formula	space group	case	functional	remark	result	observed
TaAg3	Pm-3m	(111) surface, 7.2 Å film	WC	doubtful: it includes the strain energy of another functional's geometry	γ_surf 1.26 J/m²	-
wurtzite ZnSe(10-10) slab	P63mc	t_film = 13.8 Å	PBEsol	-	γ_surf 0.37 J/m²	ZnSe (F-43m): surface energy = 0.6 J/m² ((110) face, fracture energy, fracture experiments)
ordered In0.4Ga0.2Al0.4N	R3m	C_N center (next to 3 Ga and 1 In), 1/15 substitution	PBE	-	theoretical largest eigenvalue gap in the neighborhood of the Fermi level 0.823 eV; theoretical energy gap between occupied and unoccupied states 0.000 eV	-
RuNiSi	P-62m	(10-10) surface, 11.5 Å film	r2SCAN	-	γ_surf 2.17 J/m²	-
ordered Sn0.5Si0.5(100) slab	Pmma	H-terminated 8.6 Å slab	PW91	doubtful: it includes the strain energy of another functional's geometry	surface energy γ relative to the bulk crystal and gas-phase H2 0.217 J/m²	-
ZnPS3	C2/m	-	PBE+D3(BJ)	-	volume 19.3 Å³/atom	-
Ba2SnO4(001) slab	I4/mmm	t_film = 6.7 Å	PBEsol	-	IP 3.64 eV	-
PbSn4	I-4m2	-	PBEsol	-	min. optical phonon freq. at Γ (imag. as negative) 23.94 cm-1	-